| Formula | Space group | Case | Theory | Remark | Result |
|---|---|---|---|---|---|
| Zr4ZnN3 | P63/mmc | neutral Zr vacancy (6-fold site), 48-atom cell, from the pure elements | DFT (PBEsol) | - | defect formation energy 4.5 eV |
| SrCaCdP2 | Cmc2_1 | - | PET-OMat-S (machine-learned potential) | - | shear modulus (Hill average) 30.25 GPa; Young's modulus (Hill average) 74.23 GPa; highest zone-centre vibration of the computed cell 269.1 cm⁻¹; Poisson's ratio (Hill average) 0.227; longitudinal speed of sound in a polycrystal 4.652 km/s; transverse speed of sound in a polycrystal 2.764 km/s |
| Cs2CdPb | Cmcm | - | GW (G₀W₀@r²SCAN) | - | calculated band gap 0.8 eV |
| TiNiZnIn | F-43m | - | OFR2 | doubtful: it includes the strain energy of another functional's geometry | energy of formation -0.2 eV/atom |
| BiSb5Se4S2Te3 | P1 | - | r²SCAN+D3(BJ) | - | energy of formation -0.2 eV/atom |
| La3SnO2 | I4/mmm | nitrogen replacing oxygen (NO), 1 of 10 replaced | r²SCAN+D3(BJ) | - | substitution energy 2.7 eV |
| Mg2InBi | Pmmn | - | r2SCAN meta-GGA | doubtful | density of states within about 0.4 eV of the Fermi level 0.418 states/eV per atom |
| ZnHg4SeTe4 | P1 | - | PET-OMat-S+D3(BJ) (machine-learned potential) | - | transverse speed of sound in a polycrystal 1.396 km/s; elastic Debye temperature 146.5 K |
| Ti4IrRh | P4/mmm | - | optB88-vdW | doubtful: it includes the strain energy of another functional's geometry | energy of formation -0.7 eV/atom |
| Y3Fe8Ni | R-3m | - | HISS | - | largest spin moment on one atom 2.981 μB |
| Fe5Al2 | R-3m | (10-11) surface, 10.2 Å film | PET-OMat-S (machine-learned potential) | - | surface energy 2.5 J/m2 |
| rock-salt uranium arsenide | - | silicon replacing arsenic (SiAs), 1 of 16 replaced | DFT (PBEsol) | - | substitution energy 1.5 eV |